Formula & Space group & System & Method & Remark & Result \\
\hline
MgSiN$_{2}$ & R3m & under biaxial strain of +1.5% in the (0001) plane & DFT (PBE) & doubtful & m$_{h}$* (harmonic average over directions) 0.856 mₑ \\
Ga$_{2}$AlNAs$_{2}$ & P3m1 & - & DFT (PBE) & - & cell length a 3.804 Å; unit-cell edge length c 9.300 Å; crystallographic density D$_{x}$ 4.705 g/cm3; mean nearest-neighbour distance 2.207 Å; shortest center-to-vertex distance in the As coordination polyhedron 2.399 Å; longest As bond length in the first coordination shell 2.477 Å \\